Calculated properties

r²SCAN+U run on CoCrWO₆ (P4₂nm) finished: number of 3d electrons per cobalt atom in filled states = 7.1, occupied Co 3d band center relative to the valence band maximum = -3.19 eV, number of 3d electrons per chromium atom in filled states = 4.0, occupied Cr 3d band center relative to the valence band maximum = -2.43 eV, number of 5d electrons per tungsten atom in filled states = 2.9, occupied W 5d band center relative to the valence band maximum = -5.41 eV
DFT-r2SCAN run on Ta₁₄Pt (P4₂/mnm) finished: number of 5d electrons per tantalum atom in filled states = 4.0, E_F-referenced center of mass of the occupied Ta 5d partial DOS = -1.94 eV, number of 5d electrons per platinum atom in filled states = 8.7, E_F-referenced center of mass of the occupied Pt 5d partial DOS = -4.65 eV
DFT-r2SCAN run on GdRu2 (P63/mmc) finished: number of 5d electrons per gadolinium atom in filled states = 2.1, E_F-referenced center of mass of the occupied Gd 5d partial DOS = -2.38 eV, number of 4f electrons per gadolinium atom in filled states = 7.1, E_F-referenced center of mass of the occupied Gd 4f partial DOS = -4.70 eV, number of 4d electrons per ruthenium atom in filled states = 7.2, E_F-referenced center of mass of the occupied Ru 4d partial DOS = -2.46 eV
DFT-r2SCAN run on KSnF₃ (P1̄) finished: number of 3p electrons per potassium atom in filled states = 6.0, occupied K 3p band center relative to the valence band maximum = -11.91 eV, number of 5s electrons per tin atom in filled states = 1.6, occupied Sn 5s band center relative to the valence band maximum = -3.49 eV, number of 5p electrons per tin atom in filled states = 1.0, occupied Sn 5p band center relative to the valence band maximum = -3.16 eV